Simulation summary

Q: What does DFT (LDA) give for tetragonal Bi1 In1 [P4/nmm, tetragonal]?
A: The density of states within about 0.4 eV of the Fermi level is 0.327 states/eV per atom.

Task: estimate the DFT-PBE result for monoclinic Al2 Ga2 Hf3 Sc1 [C2/m, monoclinic].
Answer: mean distance from Sc to its 12 nearest neighbours 2.985 Å and mean distance from Hf to its 12 nearest neighbours 2.985 Å

Q: What does DFT (LDA) give for K3NaTe2 [P-4m2]?
A: The formation energy is -0.98 eV per atom.

Task: estimate the DFT-PBEsol result for the (111) surface plane of cubic Na1 Th3 [Pm-3m, cubic] (8.6 Å film).
Answer: work function 3.57 eV